{"formula": "Al₂Ga₃In₂N₇", "sg": "Cm, monoclinic", "xc": "MACE-MPA-0 (machine-learned potential)", "shear modulus (VRH average) [GPa]": 81.27, "modulus of elasticity (Hill average) [GPa]": 206.9, "Hill-averaged Poisson ratio": 0.273, "HV (empirical estimate) [GPa]": 12.27}
{"formula": "GaAuNi₂", "sg": "P4/mmm, tetragonal", "case": "Vac_{Au}[0], 32-atom supercell, elemental reference states", "xc": "MS1", "remark": "doubtful: it includes the strain energy of another functional's geometry", "formation energy E_f [eV]": 2.04}
{"formula": "(11-20) Sn₂Rh₄YCa surface", "sg": "P-6m2, hexagonal", "case": "slab thickness = 8.9 Å", "xc": "PET-OMat-S (machine-learned potential)", "surface energy γ [J m-2]": 1.10}
{"formula": "(110) platinum dibismuthide surface", "sg": "Pnnm, orthorhombic", "case": "slab thickness = 8.6 Å", "xc": "DFT-PBEsol", "remark": "doubtful", "density of states within about 0.2 eV of the Fermi energy [states/eV per atom]": 0.512}
{"formula": "Mn6BGe2", "sg": "P31m", "case": "neutral Mn-on-Ge antisite, 27-atom cell, from the pure elements", "xc": "r2SCAN+rVV10", "formation energy E_f [eV]": 2.21}
{"formula": "(001) Mn₄UP₂ surface", "sg": "P4₂/mnm, tetragonal", "case": "slab thickness = 5.4 Å", "xc": "DFT (LDA)", "remark": "doubtful", "work function [eV]": 4.09}
{"formula": "InPd₆Mn", "sg": "P4/mmm, tetragonal", "case": "Vac_{In}[0], supercell size: 32 atoms", "xc": "DFT-r2SCAN", "density of states within about 0.4 eV of the Fermi energy [states/eV per atom]": 0.803, "spin polarisation near the Fermi level [%]": -11.19, "net magnetic moment of the simulation cell (spin only) [Bohr magnetons]": 20.64, "largest atomic spin magnetic moment [Bohr magnetons]": 4.278}
{"formula": "RhIr₅Hf₆", "sg": "P-1, triclinic", "case": "Ir_{Hf}[0] (site 1 of 3), 24-atom supercell, elemental reference states", "xc": "DFT-PBEsol", "formation energy E_f [eV]": 2.92}
{"formula": "CrFePt6", "sg": "P4/mmm", "case": "Mn substituting for Fe, 1 in 4", "xc": "DFT-r2SCAN", "density of states within about 0.4 eV of the Fermi energy [states/eV per atom]": 0.916, "spin polarisation near the Fermi level [%]": 33.36, "net magnetic moment of the simulation cell (spin only) [Bohr magnetons]": 32.21, "largest atomic spin magnetic moment [Bohr magnetons]": 4.087}
{"formula": "Mg3Pd", "sg": "P63cm", "xc": "DFT-PBEsol", "density of states within about 0.4 eV of the Fermi energy [states/eV per atom]": 0.428}
{"formula": "RhIr₆Mo", "sg": "P-6m2, hexagonal", "case": "Rh_{Ir}[0] (site 2 of 2), supercell size: 24 atoms", "xc": "DFT-HSE06", "density of states within about 0.4 eV of the Fermi energy [states/eV per atom]": 0.793}
{"formula": "(010) NiCo₄Ru surface", "sg": "Amm2, orthorhombic", "case": "slab thickness = 3.8 Å", "xc": "DFT-r2SCAN", "remark": "doubtful", "surface energy γ [J m-2]": 2.51}
{"formula": "Ti₂PbO₅", "sg": "Pmmn, orthorhombic", "case": "Vac_{Pb}[0], supercell size: 32 atoms", "xc": "DFT-r2SCAN", "calculated energy separation between the highest filled and lowest empty states [eV]": 1.194}
{"formula": "GaAlGeO₅", "sg": "Cmc2₁, orthorhombic", "xc": "DFT-PBEsol", "atomic volume [Å³ per atom]": 10.4}
{"formula": "(100) Ti₂TaSi₃ surface", "sg": "P2/m, monoclinic", "case": "slab thickness = 8.4 Å", "xc": "DFT-PBEsol", "density of states within about 0.2 eV of the Fermi energy [states/eV per atom]": 0.745}
{"formula": "(010) BiAu surface", "sg": "Fddd, orthorhombic", "case": "slab thickness = 9.1 Å", "xc": "r2SCAN+SOC", "remark": "doubtful: it includes the strain energy of another functional's geometry", "surface energy γ [J m-2]": 0.50}